| Crystal | System | Functional | Remark | Result |
|---|---|---|---|---|
| amorphous InGaZnO4 (cooled at 3 K/ps) | In atom (bonded to 5 O; 3.42 Å from the defect) at an O vacancy (charge +2; the missing O was bonded to 1 In, 1 Ga and 1 Zn; nearest metals Zn at 2.2 Å, Ga at 2.5 Å, In at 2.7 Å, Ga at 3.2 Å and In at 3.4 Å) | HSE06 on r²SCAN geometries | such values missed their lab check, which had only other elements; a learned potential made the glass | QCC C_Q for In-115 -135 MHz |
| amorphous In-Ga-Zn-O (In:Ga:Zn = 2:1:1) | In atom (bonded to 5 O and 1 H; to 6 O without the defect; 2.19 Å from the defect) at an O vacancy holding one H (charge +1; as H on metal; the missing O was bonded to 4 In; nearest metals In at 2.0 Å, In at 2.3 Å, In at 2.5 Å, In at 2.7 Å and In at 3.6 Å) | LAK on r²SCAN geometries | such values missed their lab check, which had only other elements; a learned potential made the glass | QCC C_Q for In-115 282 MHz |
| amorphous In-Ga-Zn-O (In:Ga:Zn = 10:1:1) | In atom (bonded to 6 O; 2.72 Å from the defect) at interstitial H (charge -1; as a hydroxyl; nearest metals In at 2.6 Å, Zn at 2.6 Å, In at 2.7 Å, In at 2.8 Å and Zn at 2.9 Å) | DFT (r2SCAN) | such values missed their lab check, which had only other elements; a learned potential made the glass; it may ionize in a larger cell; metals trap two of the electrons, and in HSE06 such forms are almost never as stable as charge +1 | QCC C_Q for In-115 179 MHz; electric field gradient asymmetry parameter 0.80 |